Calculated properties

HSE06 predicts that Cs2K2ZnSb2 (R-3m) has a ΔHf of -0.49 eV atom⁻¹.

r2SCAN predicts that Pb4STe3 (C2/m) has a ΔHf of -0.53 eV atom⁻¹.